Computed values

We ran r²SCAN on cesium sodium hexacyanoferrate(III) [P2_1/c] and found that its occupation n_5p per Cs atom is 6.0, its occupied Cs 5p band centre relative to the VBM is -6.92 eV, its occupation n_3d per Fe atom is 6.6, its occupied Fe 3d band centre relative to the VBM is -2.21 eV, its occupation n_2p per C atom is 2.5 and its occupied C 2p band centre relative to the VBM is -3.42 eV. We ran r²SCAN on dysprosium tantalate [C2/c] and found that its mean atoms-in-molecules (AIM) charge on Dy is 2.27 e, its mean atoms-in-molecules (AIM) charge on Ta is 2.95 e and its mean atoms-in-molecules (AIM) charge on O is -1.31 e. When TiFeNiGa [F-43m] is calculated with r²SCAN, the atomic volume is 12.5 Å³ per atom. We ran HSE06 on Cu2MgTiSe4 [I-42m] and found that its calculated min. direct gap is 1.76 eV and its calculated E_gap with SO coupling is 1.73 eV. When LaCu2AlSn [P4/nmm] is calculated with r²SCAN, the width of the hyperbolic region is 0.00 eV and the ⟨ε_2^inter⟩ (800–2500 nm) is 24. We ran r²SCAN with spin–orbit coupling on MgTiN2 [Pnma] and found that its valence-band spin splitting Δ_v is 0.00 meV, its α (VB spin splitting) is 0.00 eV Å, its magnitude of the conduction-band spin splitting is 0.00 meV and its CB spin-splitting coefficient α is 0.00 eV Å. When Gd3NbO7 [Pnma] is calculated with r²SCAN, the m_e* is 2.30 m₀. When SrCaBiAmO6 [P-1] is calculated with r²SCAN, the E above hull is 40 meV atom⁻¹, the cohesive energy is 5.08 eV atom⁻¹, the calculated density is 7.43 g/cc and the energy of formation including the spin-orbit interaction is -2.540 eV atom⁻¹. When Li5ReN4 [Pmmn] is calculated with r²SCAN, the energy separation between the two highest valence bands is 0.00 eV. We ran r²SCAN on MgTe6O13 [R-3] and found that its occupation n_5s per Te atom is 1.4, its occupied Te 5s band centre relative to the VBM is -8.16 eV, its occupation n_5p per Te atom is 1.9, its occupied Te 5p band centre relative to the VBM is -4.38 eV, its occupation n_2p per O atom is 5.0 and its occupied O 2p band centre relative to the VBM is -2.83 eV. We ran r²SCAN on HfTa3Co2 [Fmm2] and found that its bulk elastic modulus is 210 GPa. When CaRhAg [Imma] is calculated with r²SCAN, the mean atoms-in-molecules (AIM) charge on Ca is 1.35 e, the mean atoms-in-molecules (AIM) charge on Rh is -0.87 e and the mean atoms-in-molecules (AIM) charge on Ag is -0.48 e. We ran r²SCAN on Y5Ir4Ag [P4/mmm] and found that its DOS at the Fermi level (SOC included) is 0.34 per eV per atom. When zinc indium selenide [Fd-3m] is calculated with r²SCAN+rVV10 shifted to the HSE06 gap, the direct optical absorption coefficient α at λ = 589 nm is 4.8 per μm and the photovoltaic efficiency limit of a 0.5 μm film from direct optical transitions is 21.5 %. We ran r²SCAN on Ce2AlGe6 [C2/m] and found that its mean atoms-in-molecules (AIM) charge on Ce is 1.41 e, its mean atoms-in-molecules (AIM) charge on Al is 1.62 e and its mean atoms-in-molecules (AIM) charge on Ge is -0.74 e. We ran r²SCAN on YRuAl [Pnma] and found that its unscreened Drude plasma frequency ħω_p is 2.85 eV, its minimum Drude plasma frequency over polarization directions is 2.42 eV, its lowest plasmon frequency is 15.17 eV, its −Re(ε)/Im(ε) at a wavelength of 633 nm is 0.27, its absorptance averaged over the solar spectrum in the opaque limit is 37 % and its luminous transmittance of a 10 nm thick film is 17 %.